Calculated properties

compound & case & method & remark & potential energy relative to the slab at rest and the projectile at infinity [eV] \\
\hline
Cl/Si(100)-(2×1) at 1 ML, one Cl on every dimer atom, with 3.4 per nm² of the Cl exchanged for F & one impact of a neutral 25 eV Ar atom, along the normal, straight-in line passing 1.55 Å from F (z = +1.5 Å) and 1.89 Å from Si (z = 0), z from the top, slab at 0 K, when the projectile feels its largest force & DFT-r2SCAN & not checked against measurements; one trajectory, not a mean & 13.00 \\